DFT results

When an F atom (in C4HF6; bonded to C, and to Hf of the surface) of reacted hexafluorobutadiene (turned into C4HF6 (with H from the slab, on Hf and O)) on OH-terminated m-HfO₂(001) (7.6 bridging OH nm⁻²) (θ = 0.95 nm⁻²) is calculated with PBEsol ΔSCF on r2SCAN+rVV10 geometries (remark: not checked against measurements; other products may be lower), the core-level F 1s binding-energy shift (relative to F bonded to C in gaseous C4F6, F-C 1.35 Å) is -1.74 eV.